BaSrBiSb5 in P4/mmm was studied in PBEsol, where its volume equals 29.4 Å³/atom. Within PBEsol, a thin film exposing the (110) face of Al1 Ru1 (~12 Å thick, outermost Al replaced by Zr) is found to have a density of states within about 0.2 eV of the Fermi level of 0.767 states/eV per atom.